compound  symmetry  system  functional  remark  minimum same-k energy spacing from the lowest conduction band to the next near the conduction band minimum in HSE06 [eV]
Ga(OH)2F  P-1  carriers: electrons  HSE06  or more  3